DFT results

* NiPd3PtFe5 [P4mm]: r2SCAN net magnetic moment μ 1.77 μB/atom
* Zr2Ge, (100) film, about 10 Å thick, with Sc for the outermost Zr: HISS E_vac − EF 3.43 eV
* Ti3WO8 [Immm], (010) slab, d_slab = 9.8 Å: LDA net magnetic moment μ 0.06 μB/atom
* In2Sc6O [Fm-3m]: MACE-MPA-0 (machine-learned potential) mean atomic volume 20.4 Å3/atom